DFT results

When hexagonal SnRhNd (P-62m) is calculated with r2SCAN, the ε2 at 3 eV excluding the intraband (Drude) term is 17 and the ε2 at 5 eV excluding the intraband (Drude) term is 9.4.
We ran HSE06 on tetragonal ScFeTeO6 (P42nm) and found that its theoretical band gap Eg is 3.27 eV.
We ran r2SCAN on LaAlH6 (R-3m) and found that its electron effective mass m* is 0.43 mₑ.
We ran r²SCAN shifted to the HSE06 gap on K2NpTa3O12 (R-3m) and found that its RI (long-wavelength limit) is 2.02, its optical permittivity ε_opt is 4.08, its refractive index n (λ = 589 nm) is 2.10, its double refraction at long wavelengths is 0.008, its Δn(589 nm) is 0.020 and its lowest photon energy with direct absorption coefficient α_dir ≥ 1 μm⁻¹ is 3.45 eV.